[PBE] 2H-SiC (P63mc), +0.75% biaxial strain in the (0001) plane: calculated direct gap Eg,dir = 3.865 eV [experiment: unstrained SiC (3C, F-43m): smallest direct gap 6.0 eV (298 K)]
[PBE0] ordered Sc₀.₇₅Al₀.₂₅N (I4/mmm, no. 139), (001) in-plane biaxial strain of +1%: calculated direct gap Eg,dir = 2.071 eV
[PBE+D3(BJ)] ordered Cd₀.₅Mg₀.₅Cl₂ (C2/m, no. 12): calculated direct gap Eg,dir = 4.102 eV
[HSE06@PBE] zirconium tetrabromide (P2/c, no. 13), (001) in-plane biaxial strain of -1.5%: calculated direct gap Eg,dir = 4.163 eV
[LDA] tin platinum sulfide (SnPtS₄), 2D slab: calculated direct gap Eg,dir = 1.645 eV
[mBJ] Sn2BiTaO6 (Pmm2): calculated direct gap Eg,dir = 2.822 eV
[HSE06] ordered PbZr₀.₅Ti₀.₅O₃ (P4mm, no. 99): calculated direct gap Eg,dir = 3.951 eV
[LDA] zinc-blende gallium nitride (F4̄3m, no. 216), uniaxial [111] strain of +1.5%: calculated direct gap Eg,dir = 1.452 eV [experiment: unstrained GaN (sphalerite, F-43m): band gap 3.27 eV]